Computed values

Crystal, Symmetry, Case, Theory, Remark, Average phonon-defect scattering rate at 2 THz due to force-constant changes only [ns⁻¹], Average phonon-defect scattering rate at 3 THz due to force-constant changes only [ns⁻¹], Average phonon-defect scattering rate at 4 THz due to force-constant changes only [ns⁻¹], Average phonon-defect scattering rate at 6 THz due to force-constant changes only [ns⁻¹], Average phonon-defect scattering rate at 8 THz due to force-constant changes only [ns⁻¹], Average phonon-defect scattering rate at 12 THz due to force-constant changes only [ns⁻¹]
beta-silicon carbide, -, "Ni_i, neutral charge state, defect density 1×10²⁰ cm⁻³", r²SCAN + T-matrix and Boltzmann transport, this method missed its lab check, 0.084, 0.47, 1.7, 11, 45, 50
wurtzite aluminum nitride, "P63mc, No. 186", "As_i, charge state -1, free-carrier scattering neglected, defect concentration 1 × 10²⁰ cm⁻³", r²SCAN + T-matrix and Boltzmann transport, "this method missed its lab check on dopants that give free carriers; the defect's scattering is probably a little low; rough, as an atom is too loosely held to be harmonic", 79, 130, 58, 210, 190, 200